Computed values

At the PBEsol on rescaled r2SCAN geometries level, interstitial C in ZrSi2 in Cmcm (under 1 bar each of CH4 and H2, if no compound forms) (remark: not checked against measurements) shows a log10 of the equilibrium concentration of dissolved C in atoms per host atom at 100 °C of -45.5, a log10 of the equilibrium concentration of dissolved C in atoms per host atom at 400 °C of -23.1 and a log10 of the equilibrium concentration of dissolved C in atoms per host atom at 800 °C of -12.4.